Within mBEEF, a substitutional selenium impurity at the bromine site (SeBr) (site 1 of 3) in monoclinic MoBr$_4$ (molybdenum tetrabromide) [C2/m] (1 in 24) is found to have a net spin moment of the cell of 5 μB and a largest spin moment on one atom of 0.938 μB.
Li substituting for Bi in MgBi2O6 [P42/mnm] (1 in 8) was studied in PBEsol (remark: doubtful: the cell isn't fully relaxed), where its net spin moment of the cell equals 0.000 μB and its largest spin moment on one atom equals 0.003 μB.
Within r2SCAN+D3(BJ)-ATM, a substitutional arsenic impurity at the selenium site (AsSe) in orthorhombic ScAuSnS$_2$Se [Cmcm] (1 in 6) (remark: doubtful) is found to have a net spin moment of the cell of 0.250 μB and a largest spin moment on one atom of 0.052 μB.
A substitutional nickel impurity at the tungsten site (NiW) in ReO3-type tungsten trioxide (1 in 8) was studied in r2SCAN+rVV10 (remark: doubtful: the moment doesn't fit the electron count, so bands are partly filled on this k-mesh), where its net spin moment of the cell equals 2.593 μB and its largest spin moment on one atom equals 0.350 μB.